H abstraction from (CH₃)₃CNH₂* to give CH₃C(CH₂)(CH₃)NH₂* and H* on Ru(0001) bearing 1.3 PhEt per nm², 1.59 nm² cell, PhEt: ethylbenzene by harmonic transition-state theory on RPBE//rev-vdW-DF2 (remark: may be too fast, as any rise to the separated fragments isn't counted) -> log10 of the rate constant of the forward reaction in s⁻¹ at 200 °C 1.4, log10 of the rate constant of the forward reaction in s⁻¹ at 300 °C 3.3, log10 of the rate constant of the forward reaction in s⁻¹ at 400 °C 4.6
the reaction Ir(MeCp)(chd)* → Ir(chd)* + (MeCp)* on Ir(100), chd: 1,3-cyclohexadiene by harmonic transition-state theory on r²SCAN+rVV10//rev-vdW-DF2 (remark: the same calculation in rev-vdW-DF2 missed its lab check on barriers; an adsorbate's ring lies on the surface, and has nearly left its metal) -> log10 of the rate constant of the forward reaction in s⁻¹ at 200 °C 6.6, log10 of the rate constant of the forward reaction in s⁻¹ at 300 °C 7.8, log10 of the rate constant of the forward reaction in s⁻¹ at 400 °C 8.7
the reaction HCHO* → CH2* + O* on Mo(110) precovered with 2.3 (Cp) per nm², 1.75 nm² cell by harmonic transition-state theory on optB88-vdW//rev-vdW-DF2 (remark: the same calculation in rev-vdW-DF2 missed its lab check on clean surfaces' barriers) -> log10 of the rate constant of the forward reaction in s⁻¹ at 200 °C 9.0, log10 of the rate constant of the forward reaction in s⁻¹ at 300 °C 9.8, log10 of the rate constant of the forward reaction in s⁻¹ at 400 °C 10.3, log10(k_rev/s⁻¹) at 300 °C, per site at unit coverages -5.9
Rh(hfac)(CO)₂(ads) → Rh(CF₃C(O)CC(CF₃)O)(CO)₂(ads) + H(ads) on Rh(211) bearing 11.2 B atoms per square nanometre, 1.78 nm² cell, hfac: hexafluoroacetylacetonate by harmonic transition-state theory on optB88-vdW//rev-vdW-DF2 (remark: the same calculation in rev-vdW-DF2 missed its lab check on clean surfaces' barriers; the surface itself rearranges; may be too fast, as any rise to the separated fragments isn't counted) -> log10 of the rate constant of the forward reaction in s⁻¹ at 200 °C 1.6, log10 of the rate constant of the forward reaction in s⁻¹ at 300 °C 3.5, log10 of the rate constant of the forward reaction in s⁻¹ at 400 °C 4.9, common logarithm of the reaction probability per molecule striking the surface from the gas at 300 °C 0.0